Simulation summary

formula	theory	remark	energy at the lower step edge relative to the terrace [eV]
single zirconium adatom at a close-packed step of Cu(100)	RPBE	the adatom is metastable, as it's lower once it enters or rearranges the surface	-0.787
one Ru adatom at the A step of Au(111), the step with a square microfacet	DFT (PBEsol)	the adatom is metastable, as it's lower once it enters or rearranges the surface	-1.220
one Co adatom at the A step of Re(0001), the step with a square microfacet	r²SCAN+rVV10	functionals disagree on its spin	-0.901